DFT results

Task: estimate the G₀W₀@r2SCAN result for Nd₂O₂(CN₂) (P3̄m1) (remark: 4f levels left out).
Answer: theoretical band gap by G0W0 5.62 eV

Task: estimate the G₀W₀@r2SCAN result for NaGeSiN₃ (Cc).
Answer: theoretical band gap by G0W0 3.88 eV

Task: estimate the G₀W₀@r2SCAN result for Cd₇(BF₄)₂S₆ (P4̄).
Answer: theoretical band gap by G0W0 2.82 eV

Q: What does G₀W₀@r2SCAN give for Ca₂Y₂HfSi₃O₁₃ (P1̄)?
A: The theoretical band gap by G0W0 is 6.65 eV.

Q: What does G₀W₀@r2SCAN give for In₅O₅(OH)Cl₄ (P2₁/m)?
A: The theoretical band gap by G0W0 is 2.62 eV.

Task: estimate the G₀W₀@r2SCAN result for PN2H (P212121).
Answer: theoretical band gap by G0W0 7.27 eV

Task: estimate the G₀W₀@r2SCAN result for Ba2ZnAs2S6 (P21) (against: CdTe).
Answer: theoretical band gap by G0W0 3.28 eV

Q: What does G₀W₀@r2SCAN give for ZrWMoO₈ (P2₁)?
A: The theoretical band gap by G0W0 is 3.18 eV.

Task: estimate the G₀W₀@r2SCAN result for TiP₂O₇ (P1̄).
Answer: theoretical band gap by G0W0 5.71 eV

Task: estimate the G₀W₀@r2SCAN result for In₂SeS₂ (P3̄m1).
Answer: theoretical band gap by G0W0 1.95 eV

Measurements on TlCl (Pm-3m) find a band gap of 3.2 eV (cubic).
Q: What does G₀W₀@r2SCAN give for B2 TlCl?
A: The theoretical band gap by G0W0 is 3.65 eV.

As measured, Nb2O5 (amorphous) has a band gap of 3.4 eV.
Task: estimate the G₀W₀@r2SCAN result for Nb₂O₅ (Pmmn).
Answer: theoretical band gap by G0W0 3.95 eV

Experimentally, Ta2O5 (phase not stated) has a band gap of 4.2 eV (300 K).
Task: estimate the G₀W₀@r2SCAN result for B-Ta₂O₅.
Answer: theoretical band gap by G0W0 5.00 eV

When Si3N4 (Fd-3m) is measured, the band gap is 4.8 eV (c (cubic)).
Task: estimate the G₀W₀@r2SCAN result for cubic Si₃N₄.
Answer: theoretical band gap by G0W0 5.46 eV

Task: estimate the G₀W₀@r2SCAN result for LiGeSeS (P1̄) (against: water).
Answer: theoretical band gap by G0W0 2.86 eV

Q: What does G₀W₀@r2SCAN give for V₂O₅·3H₂O (P1)?
A: The theoretical band gap by G0W0 is 3.30 eV.

Q: What does G₀W₀@r2SCAN give for Y₄Sc₂O₉ (C2/m)?
A: The theoretical band gap by G0W0 is 6.12 eV.

Task: estimate the G₀W₀@r2SCAN result for La₆Ac₂O₁₀NF (Pm).
Answer: theoretical band gap by G0W0 4.20 eV

Task: estimate the G₀W₀@r2SCAN result for MgCO3 (Cmcm).
Answer: theoretical band gap by G0W0 8.42 eV

Task: estimate the G₀W₀@r2SCAN result for BiMgTaO6 (P42nm).
Answer: theoretical band gap by G0W0 2.94 eV

Q: What does G₀W₀@r2SCAN give for Na₂Th₈(CN₂)₅N₈ (I4/mmm)?
A: The theoretical band gap by G0W0 is 2.30 eV.

Q: What does G₀W₀@r2SCAN give for alpha-quartz-type GaAsO4 (P3121)?
A: The theoretical band gap by G0W0 is 6.64 eV.

Q: What does G₀W₀@r2SCAN give for Zn₃BeTe₄ (P4̄3m)?
A: The theoretical band gap by G0W0 is 3.16 eV.

Q: What does G₀W₀@r2SCAN give for AlSiTe (R3̄m)?
A: The theoretical band gap by G0W0 is 1.89 eV.

Q: What does G₀W₀@r2SCAN give for Y₂O₂(CO₃) (Cmcm)?
A: The theoretical band gap by G0W0 is 6.98 eV.

Task: estimate the G₀W₀@r2SCAN result for Bi₂WO₆ (C2/m).
Answer: theoretical band gap by G0W0 3.27 eV

Task: estimate the G₀W₀@r2SCAN result for Ti4WO11 (P21/m).
Answer: theoretical band gap by G0W0 2.96 eV

Q: What does G₀W₀@r2SCAN give for HgBeO₂ (P2₁)?
A: The theoretical band gap by G0W0 is 2.65 eV.

Task: estimate the G₀W₀@r2SCAN result for SrAl12Sb6Se10 (I-43m).
Answer: theoretical band gap by G0W0 2.74 eV

Q: What does G₀W₀@r2SCAN give for Ge4TeSe3 (Pmn21)?
A: The theoretical band gap by G0W0 is 0.83 eV.

Task: estimate the G₀W₀@r2SCAN result for LiZn₈GaSe₂S₈ (P2₁).
Answer: theoretical band gap by G0W0 3.26 eV

Measurements on PbO2 (β, P42/mnm) find an optical gap of 1.7 eV.
Task: estimate the G₀W₀@r2SCAN result for PbO₂ (P3̄m1).
Answer: theoretical band gap by G0W0 1.28 eV